Computed values

MS-B86bl run on orthorhombic TaZrCo4Si4 in Cmmm, +1.6% (001) biaxial strain finished: density of states within about 0.2 eV of the Fermi level = 0.417 states/eV per atom, energy relative to the unstrained cell = 9.105 meV/atom, mean in-plane stress, positive in tension = 6.986 GPa
PBEsol run on tetragonal ZnPdHfSi2 in I-4m2 finished: density of states within about 0.2 eV of the Fermi level = 0.268 states/eV per atom, shear modulus (Hill average) = 53.54 GPa, Young's modulus (Hill average) = 144.3 GPa, elastic constant C11 = 213.3 GPa, elastic constant C12 = 133.0 GPa, elastic constant C13 = 123.8 GPa
HSE06 run on tetragonal Cu7Ir in P4/mmm finished: density of states within about 0.2 eV of the Fermi level = 0.273 states/eV per atom
HSE06 run on Ti2VSi2 in P4/mbm finished: density of states within about 0.2 eV of the Fermi level = 0.349 states/eV per atom
LDA run on trigonal Zr3SSe3Te2 in P3m1 finished: density of states within about 0.2 eV of the Fermi level = 0.243 states/eV per atom
AM05 run on monoclinic TiW3N4 in Pm finished: density of states within about 0.2 eV of the Fermi level = 0.209 states/eV per atom
r²SCAN run on Hf5Se in C2/m, on the lattice of Hf5Te finished: density of states within about 0.2 eV of the Fermi level = 0.843 states/eV per atom
PBEsol run on cubic ZrHf3CN3 in Pm-3m finished: density of states within about 0.2 eV of the Fermi level = 0.275 states/eV per atom, shear modulus (Hill average) = 179.8 GPa, Young's modulus (Hill average) = 442.4 GPa, elastic constant C11 = 585.6 GPa, elastic constant C12 = 117.3 GPa, elastic constant C44 = 150.5 GPa
HSE12s run on trigonal Zn2CuY3 in P-3m1, using the Y3AuZn2 cell parameters finished: density of states within about 0.2 eV of the Fermi level = 0.727 states/eV per atom
WC+SOC run on tetragonal PdPtAl2 in P4/mmm, using the Mg2PtPd cell parameters finished: density of states within about 0.2 eV of the Fermi level = 0.428 states/eV per atom, mean Fermi velocity = 6.397 10⁵ m/s
r2SCAN+SOC run on monoclinic Al4TaTi3 in C2 (remark: doubtful: the average over energy may be far from the value at the Fermi level itself, and can even change the other way) finished: density of states within about 0.2 eV of the Fermi level = 0.697 states/eV per atom
TPSS run on monoclinic Sn2Au2Ca in P2_1/m, using the BaAu2Sn2 cell parameters finished: density of states within about 0.2 eV of the Fermi level = 0.463 states/eV per atom
LDA run on tetragonal Mo3TaHf2 in P4mm finished: density of states within about 0.2 eV of the Fermi level = 0.977 states/eV per atom
BEEF-vdW run on Si2S3 in R-3m finished: density of states within about 0.2 eV of the Fermi level = 0.204 states/eV per atom
HSEsol run on orthorhombic Ni2Sc3Hf in Fmm2 finished: density of states within about 0.2 eV of the Fermi level = 0.985 states/eV per atom
BEEF-vdW run on SrAuAs in P-6m2 finished: density of states within about 0.2 eV of the Fermi level = 0.054 states/eV per atom